{"formula": "orthorhombic LiSbO2", "sg": "No. 51", "case": "under biaxial strain of +2% in the (001) plane", "xc": "DFT-PBE", "mean in-plane stress (negative in compression) [GPa]": 3.381}
{"formula": "cubic gallium antimonide", "case": "under biaxial strain of +2.4% in the (110) plane", "xc": "revPBE", "remark": "doubtful", "mean in-plane stress (negative in compression) [GPa]": 2.162}
{"formula": "hexagonal Mg5In", "sg": "No. 189", "case": "under biaxial strain of +2.4% in the (0001) plane", "xc": "DFT-PBE", "mean in-plane stress (negative in compression) [GPa]": 1.510}
{"formula": "rhombohedral Au4InBi", "sg": "No. 146", "case": "under biaxial strain of -4.5% in the (0001) plane, other dimensions fixed", "xc": "DFT-PBEsol", "mean in-plane stress (negative in compression) [GPa]": -14.77}
{"formula": "rhombohedral antimony", "case": "under biaxial strain of +0.75% in the (11-20) plane", "xc": "DFT-PBE", "mean in-plane stress (negative in compression) [GPa]": 0.460}
{"formula": "Nb4AsP3", "sg": "Cm", "case": "+3% biaxial strain in the (001) plane, other dimensions held", "xc": "DFT (LDA)", "mean in-plane stress (negative in compression) [GPa]": 11.80}
{"formula": "PdAg5Sn2", "sg": "Pmm2", "case": "+1% biaxial strain in the (100) plane", "xc": "DFT-PBE", "mean in-plane stress (negative in compression) [GPa]": 1.218}
{"formula": "monoclinic Te11Se", "sg": "No. 5", "case": "under biaxial strain of +1% in the (001) plane", "xc": "DFT-PBEsol", "mean in-plane stress (negative in compression) [GPa]": 0.644}
{"formula": "Zn2HfSnO6", "sg": "R3", "case": "+1% biaxial strain in the (0001) plane", "xc": "DFT-PBEsol", "remark": "doubtful", "mean in-plane stress (negative in compression) [GPa]": 3.417}
{"formula": "Cd3MgSn2O8", "sg": "Pm", "case": "+2% biaxial strain in the (100) plane", "xc": "DFT-PBEsol", "mean in-plane stress (negative in compression) [GPa]": 4.361}
{"formula": "trigonal ordered Cd0.25Zn0.75S0.875Se0.125", "sg": "No. 156", "case": "under biaxial strain of +1.6% in the (0001) plane, other dimensions fixed", "xc": "DFT-PBEsol", "remark": "doubtful", "mean in-plane stress (negative in compression) [GPa]": 2.478}
{"formula": "tetragonal ordered Sn0.2Si0.3Ge0.5", "sg": "No. 119", "case": "under biaxial strain of +2.4% in the (001) plane, other dimensions fixed", "xc": "rSCAN", "mean in-plane stress (negative in compression) [GPa]": 3.545}
{"formula": "monoclinic ordered CdS0.25Se0.5Te0.25", "sg": "No. 6", "case": "under biaxial strain of +2.25% in the (010) plane, other dimensions fixed", "xc": "DFT-PBEsol", "mean in-plane stress (negative in compression) [GPa]": 2.304}
{"formula": "tetragonal Pb2ZrNbO6", "sg": "No. 99", "case": "under biaxial strain of +2.4% in the (001) plane", "xc": "DFT-r2SCAN", "mean in-plane stress (negative in compression) [GPa]": 5.340}
{"formula": "monoclinic ordered Ge0.5Si2.5N4", "sg": "No. 6", "case": "under biaxial strain of +2.4% in the (010) plane, other dimensions fixed", "xc": "DFT (LDA)", "mean in-plane stress (negative in compression) [GPa]": 13.04}
{"formula": "ilmenite cadmium metastannate", "case": "under biaxial strain of +4.5% in the (11-20) plane, other dimensions fixed", "xc": "DFT-PBEsol", "mean in-plane stress (negative in compression) [GPa]": 10.98}
{"formula": "orthorhombic ordered CsAuBr1.5Cl1.5", "sg": "No. 42", "case": "under biaxial strain of -3.6% in the (100) plane", "xc": "DFT-PBE", "mean in-plane stress (negative in compression) [GPa]": -0.802}
{"formula": "LaRe3Si2", "sg": "P6/mmm", "case": "+2% biaxial strain in the (0001) plane", "xc": "DFT-PBEsol", "mean in-plane stress (negative in compression) [GPa]": 6.396}
{"formula": "rhombohedral Cu3TaTe3Se", "sg": "No. 160", "case": "under biaxial strain of +2.4% in the (10-10) plane", "xc": "DFT-PBEsol", "remark": "doubtful", "mean in-plane stress (negative in compression) [GPa]": 1.702}
{"formula": "orthorhombic ordered Ge0.8Si0.2", "sg": "No. 74", "case": "under biaxial strain of -2.25% in the (010) plane, other dimensions fixed", "xc": "DFT-PBE", "mean in-plane stress (negative in compression) [GPa]": -4.197}
{"formula": "orthorhombic ordered Hf0.75Zr0.25O2", "sg": "No. 38", "case": "under biaxial strain of +1.5% in the (001) plane", "xc": "DFT-PBE", "mean in-plane stress (negative in compression) [GPa]": 7.987}
{"formula": "orthorhombic Co2PtPd", "sg": "No. 47", "case": "under biaxial strain of +1.5% in the (001) plane, other dimensions fixed", "xc": "EAM (force field)", "mean in-plane stress (negative in compression) [GPa]": 6.981}
{"formula": "trigonal BaSr2MgGe2O8", "sg": "No. 164", "case": "under biaxial strain of -4.5% in the (0001) plane", "xc": "DFT-PBE", "mean in-plane stress (negative in compression) [GPa]": -10.53}
{"formula": "brookite titanium dioxide", "case": "under biaxial strain of +2.4% in the (001) plane, other dimensions fixed", "xc": "DFT-PBEsol", "mean in-plane stress (negative in compression) [GPa]": 10.44}